formula  system  theory  remark  result
amorphous Si28B24N54C8H10 cell representing SiBCN with 8 at.% H  reaction Si-C + H2 → Si-H + H-C of one molecule with one Si-C bond, prior to the molecule's approach to one 1.96 Å bond taken as typical, where the attacked silicon bonds to 3 N and 1 C and the departing carbon to 1 B and 3 Si, making angles of 80°, 108° and 134° with the bond  r2SCAN+rVV10  the glass is a bond-switching model  Bader charge on the attacked Si atom 2.97 e; Bader charge of the leaving carbon -2.66 e
fluorosilicate glass (SiOF) with 7% F (modelled as Si36F8O68)  reaction Si-F + H2 → Si-H + HF of one molecule with one Si-F bond, at one 1.59 Å bond picked for a low transition state, with the attacked Si bonded to F at 1.59, O at 1.61, O at 1.61 and O at 1.61 Å, and the leaving F to 1 Si, with the molecule beside it, before it reacts  r2SCAN+rVV10  the glass is a bond-switching model  Bader charge on the attacked Si atom 3.27 e; Bader charge of the leaving fluorine -0.85 e; atoms-in-molecules (AIM) net charge of the molecule's attacking hydrogen 0.00 e; Bader charge q(H) of the transferred atom 0.00 e
hydrogenated amorphous silicon carbide (SiC:H) with 42% H (modelled as Si40C44H60)  reaction Si-Si + NH3 → Si-NH2 + H-Si of one molecule with one Si-Si bond, at one 2.39 Å bond picked for a low product, with the attacked Si bonded to 1 H, 2 C and 1 Si, and the leaving Si to 2 C and 2 Si at angles of 95°, 115° and 130° to the bond, in the product  r2SCAN+rVV10  the glass is a bond-switching model  Bader charge on the attacked Si atom 2.87 e; Bader charge of the leaving silicon 2.17 e; q_Bader(N of the molecule) -1.62 e; Bader charge q(H) of the transferred atom -0.66 e
amorphous Si40O40N18C10H14 cell representing SiOCN with 11 at.% H  reaction Si-C + H2 → Si-H + H-C of one molecule with one Si-C bond, at one 1.99 Å bond picked for a low transition state, with the attacked Si bonded to 2 O, 1 N and 1 C, and the leaving C to 4 Si at angles of 101°, 109° and 119° to the bond, before the molecule comes  r2SCAN+rVV10  the glass is a bond-switching model  Bader charge on the attacked Si atom 3.05 e; Bader charge of the leaving carbon -2.67 e
Si27C18O45H54 model of porous organosilicate glass (SiCOH) with two methyls for every three silicon atoms  reaction Si-O + H2 → Si-H + H-O of one molecule with one Si-O bond, in the pre-reactive complex for attack at Si in 4-fold O coordination, at a typical 1.61 Å bond to a leaving O that links 2 Si at an angle of 143°  r2SCAN+rVV10  the glass is a bond-switching model  Bader charge on the attacked Si atom 3.27 e; Bader charge of the leaving oxygen -1.64 e; atoms-in-molecules (AIM) net charge of the molecule's attacking hydrogen -0.02 e; Bader charge q(H) of the transferred atom 0.02 e
Si-rich hydrogenated amorphous silicon nitride (a-SiN:H, 13 at.% H, Si52N56H16 supercell)  reaction Si-N + H2 → Si-H + H-N of one molecule with one Si-N bond, at one 1.79 Å bond picked as typical, with the attacked Si bonded to 1 H, 2 N and 1 Si, and the leaving N to 3 Si at angles of 108° and 115° to the bond, at the transition state  r2SCAN+rVV10  the glass is a bond-switching model; other bonds change too  Bader charge on the attacked Si atom 2.12 e; Bader charge of the leaving nitrogen -2.10 e; atoms-in-molecules (AIM) net charge of the molecule's attacking hydrogen -0.49 e; Bader charge q(H) of the transferred atom 0.31 e
amorphous SiOₓ with x = 1.75 (modelled as Si40O70)  reaction Si-O + HF → Si-F + H-O of one molecule with one Si-O bond, at one 1.63 Å bond picked as typical, with the attacked Si bonded to 3 O and 1 Si, and the leaving O to 2 Si at an angle of 147° to the bond, in the product  r2SCAN+rVV10  the glass is a bond-switching model; the attacked bond doesn't fully break  Bader charge on the attacked Si atom 2.62 e; Bader charge of the leaving oxygen -1.54 e; q_Bader(F of the molecule) -0.87 e; Bader charge q(H) of the transferred atom 0.69 e
hydrogenated amorphous silicon carbonitride (SiCN:H) with 39% H (modelled as Si36N22C28H54)  reaction Si-N + NH3 → Si-NH2 + H-N of one molecule with one Si-N bond, at one 1.77 Å bond picked for a low transition state, with the attacked Si bonded to 2 N and 2 C, and the leaving N to 1 H and 2 Si at angles of 116° and 118° to the bond, in the product  r2SCAN+rVV10  the glass is a bond-switching model  Bader charge on the attacked Si atom 2.93 e; Bader charge of the leaving nitrogen -1.61 e; q_Bader(N of the molecule) -1.57 e; Bader charge q(H) of the transferred atom 0.44 e
amorphous phase of Si4O5N2  reaction Si-O + HF → Si-F + H-O of one molecule with one Si-O bond, at one 1.61 Å bond picked as typical, with the attacked Si bonded to 2 O and 2 N, and the leaving O to 2 Si at an angle of 167° to the bond, before the molecule comes  r2SCAN+rVV10  a learned potential made the glass  Bader charge on the attacked Si atom 3.19 e; Bader charge of the leaving oxygen -1.66 e
hydrogen-free silicon oxycarbide glass with 9 atomic percent carbon (simulated as Si42C10O64)  reaction Si-C + H2O → Si-OH + H-C of one molecule with one Si-C bond, at one 1.89 Å bond picked as typical, with the attacked Si bonded to 3 O and 1 C, and the leaving C to 4 Si at angles of 107°, 114° and 117° to the bond, at the transition state  r2SCAN+rVV10  the glass is a bond-switching model  Bader charge on the attacked Si atom 3.17 e; Bader charge of the leaving carbon -2.47 e; q_Bader(O of the molecule) -1.35 e; Bader charge q(H) of the transferred atom 0.36 e
amorphous phase of La2Si2O7  reaction Si-O + H2O → Si-OH + H-O of one molecule with one Si-O bond, at one 1.59 Å bond picked as typical, with the attacked Si bonded to 4 O, and the leaving O to 1 Si and 2 La at angles of 95° and 119° to the bond, at the transition state  r2SCAN+rVV10  a learned potential made the glass; other bonds change too; the attacked bond doesn't fully break  Bader charge on the attacked Si atom 3.23 e; Bader charge of the leaving oxygen -1.48 e; q_Bader(O of the molecule) -1.40 e; Bader charge q(H) of the transferred atom 0.63 e
hydrogenated amorphous Si network (H12Si108) in which 10% of the atoms are H  reaction Si-Si + H2 → Si-H + H-Si of one molecule with one Si-Si bond, at one 2.36 Å bond picked as typical, with the attacked Si bonded to 4 Si, and the leaving Si to 4 Si at angles of 88°, 102° and 111° to the bond, in the product  r2SCAN+rVV10  a learned potential made the glass; other bonds change too  Bader charge on the attacked Si atom 0.90 e; Bader charge of the leaving silicon 0.43 e; atoms-in-molecules (AIM) net charge of the molecule's attacking hydrogen -0.59 e; Bader charge q(H) of the transferred atom -0.65 e
OSG (SiCOH) with one methyl group per Si atom (modeled as Si22C22O33H66)  reaction Si-CH3 + NH3 → Si-NH2 + CH4 of one molecule with one Si-CH3 bond, molecule in place ahead of cleavage of one typical 1.84 Å bond, between the attacked Si center with 3 O and 1 C ligands and a leaving C connected to 3 H and 1 Si at 109, 111 and 113 degrees to that bond  r2SCAN+rVV10  the glass is a bond-switching model; other bonds change too  Bader charge on the attacked Si atom 3.15 e; Bader charge of the leaving carbon -0.75 e; q_Bader(N of the molecule) -1.30 e; Bader charge q(H) of the transferred atom 0.42 e
P-doped amorphous SiO2 (PSG) with eight Si atoms for every P atom (simulation cell Si32P4O74)  reaction Si-O + H2O → Si-OH + H-O of one molecule with one Si-O bond, reacted configuration for one typical 1.62 Å bond, starting first shell of attacked Si: 4 O, of departing O: 2 Si, starting angle at O 137°  r2SCAN+rVV10  the glass is a bond-switching model  Bader charge on the attacked Si atom 3.25 e; Bader charge of the leaving oxygen -1.50 e; q_Bader(O of the molecule) -1.50 e; Bader charge q(H) of the transferred atom 0.69 e
carbon-bridged OSG (SiCOH) with bridging CH2:O = 1:3 (model Si32C16O48H32)  reaction Si-O + HF → Si-F + H-O of one molecule with one Si-O bond, molecule alongside, prior to cleavage of one 1.63 Å bond selected for a low saddle-point energy, between the attacked Si (bonded to 3 O, 1 C) and the leaving O (bonded to 2 Si, bond angle 138°)  r2SCAN+rVV10  the glass is a bond-switching model  Bader charge on the attacked Si atom 3.13 e; Bader charge of the leaving oxygen -1.63 e; q_Bader(F of the molecule) -0.78 e; Bader charge q(H) of the transferred atom 0.74 e
amorphous phase of Si2N2O  reaction Si-O + HBr → Si-Br + H-O of one molecule with one Si-O bond, product of attack on Si bonded to 1 O and 3 N at one representative 1.64 Å bond, displacing O bonded to 2 Si at 126° to that bond  r2SCAN+rVV10  a learned potential made the glass; other bonds change too  Bader charge on the attacked Si atom 2.96 e; Bader charge of the leaving oxygen -1.50 e; q_Bader(Br of the molecule) -0.66 e; Bader charge q(H) of the transferred atom 0.66 e
amorphous phase of Zn2SiO4  reaction Si-O + H2O → Si-OH + H-O of one molecule with one Si-O bond, at one 1.6 Å bond picked for a low transition state, with the attacked Si bonded to 4 O, and the leaving O to 1 Si and 1 Zn at an angle of 109° to the bond, with the molecule beside it, before it reacts  r2SCAN+rVV10  a learned potential made the glass; other bonds change too  Bader charge on the attacked Si atom 3.23 e; Bader charge of the leaving oxygen -1.50 e; q_Bader(O of the molecule) -1.32 e; Bader charge q(H) of the transferred atom 0.67 e
amorphous Si46N32C26H28 (SiCN:H, [H] = 21 at.%)  reaction Si-C + H2O → Si-OH + H-C of one molecule with one Si-C bond, at one 1.92 Å bond picked as typical, with the attacked Si bonded to 1 H, 1 N and 2 C, and the leaving C to 4 Si at angles of 97°, 111° and 119° to the bond, with the molecule beside it, before it reacts  r2SCAN+rVV10  the glass is a bond-switching model  Bader charge on the attacked Si atom 2.89 e; Bader charge of the leaving carbon -2.65 e; q_Bader(O of the molecule) -1.40 e; Bader charge q(H) of the transferred atom 0.65 e
amorphous ZrSiO4  reaction Si-O + H2O → Si-OH + H-O of one molecule with one Si-O bond, at one 1.67 Å bond picked as typical, with the attacked Si bonded to 4 O, and the leaving O to 1 Si and 2 Zr at angles of 126° and 129° to the bond, before the molecule comes  r2SCAN+rVV10  a learned potential made the glass  Bader charge on the attacked Si atom 3.23 e; Bader charge of the leaving oxygen -1.52 e
amorphous SiO2 with one OH group to six Si (modelled as Si36O75H6)  reaction Si-OH + NH3 → Si-NH2 + H2O of one molecule with one Si-OH bond, at one 1.61 Å bond picked for a low transition state, with the attacked Si bonded to 4 O, and the leaving O to 1 H and 1 Si at an angle of 125° to the bond, in the product  r2SCAN+rVV10  the glass is a bond-switching model  Bader charge on the attacked Si atom 3.23 e; q_Bader(N of the molecule) -1.68 e
low-density amorphous form of SiO2  reaction Si-O + HF → Si-F + H-O of one molecule with one Si-O bond, before reaction, molecule adjacent to a single bond of length 1.61 Å selected for low TS energy, target Si bound to 4 O, departing O bound to 2 Si with a bond angle of 125°  r2SCAN+rVV10  the glass is a bond-switching model  Bader charge on the attacked Si atom 3.25 e; Bader charge of the leaving oxygen -1.62 e; q_Bader(F of the molecule) -0.77 e; Bader charge q(H) of the transferred atom 0.74 e